Simulation summary

## Ti2Cd (I4/mmm, #139)
r²SCAN results
absorption cross section per particle volume (C_abs/V) for a small sphere immersed in water, 400 to 700 nm: 14 μm²/μm³
absorption cross section per particle volume (C_abs/V) for a small sphere immersed in water, 700 to 1350 nm: 3.9 μm²/μm³